DFT results

Compound, Symmetry, Case, Method, Result
CrVW2N4, Pmm2, +1% uniaxial strain along [100], optB88-vdW, density of states within about 0.4 eV of the Fermi energy 0.548 states/eV per atom
CaKCO3F, P-6m2, -2% biaxial strain in the (0001) plane, PBE, effective mass of electrons 0.61 m0
Ni4Si3Ge, Pm, "+3% uniaxial strain along [100], other dimensions held", PBE, theoretical bandgap energy 0.00 eV
YGdTe2, P-6m2, -, PBEsol, E_form -1.40 eV atom⁻¹